Computed values

Sn2AlNbO6 (Pmm2) by optB86b-vdW (remark: doubtful: it includes the strain energy of another functional's geometry) → formation energy -2.33 eV/atom
AgCdCuSSe$_3$Sn (P1) by DFT (PBEsol) → theoretical band gap 0.00 eV
gallium aluminum phosphide (GaAl$_2$P$_3$) (I-4m2), under uniaxial strain of +2.4% in the [001] direction by MACE-MPA-0+D3(BJ) (machine-learned potential) → energy relative to the unstrained cell 2.680 meV/atom, uniaxial stress, positive in tension 1.852 GPa
cesium thallium indium bromide (CsTlIn$_2$Br$_4$) (P2/m) by AM05 → formation energy -1.13 eV/atom
AlBGaP$_2$Sb (C2) by r2SCAN meta-GGA → mean distance from P to its 4 nearest neighbours 2.266 Å, mean distance from Sb to its 4 nearest neighbours 2.513 Å
alpha-BrHfN by PET-MAD-S 1.6+D3(BJ) (machine-learned potential) → highest zone-centre vibration of the computed cell 749.6 cm⁻¹
GaBr (C2/m) by r²SCAN+D3(BJ) → volume 31.7 Å³/atom
Ge$_2$MoSi$_2$Ta (Amm2) by HSE06 hybrid DFT → density of states within about 0.2 eV of the Fermi level 0.227 states/eV per atom
BeP$_4$Si$_2$Zn (I-4) by DD-PBE0+SOC → theoretical band gap 1.86 eV
AsGePZn (R3m), P = 2 GPa by r2SCAN meta-GGA → density of states within about 0.2 eV of the Fermi level 0.041 states/eV per atom
cadmium beryllium selenide (CdBeSe$_2$) (Cm) by GLLB-SC → theoretical band gap 2.67 eV
As$_2$Bi$_3$La$_6$Sb (C2/m) by PET-MAD-S 1.6 (machine-learned potential) → shear modulus (Hill average) 30.03 GPa, Young's modulus (Hill average) 74.30 GPa, Poisson's ratio (Hill average) 0.237, longitudinal speed of sound in a polycrystal 3.508 km/s, transverse speed of sound in a polycrystal 2.059 km/s, elastic Debye temperature 210.1 K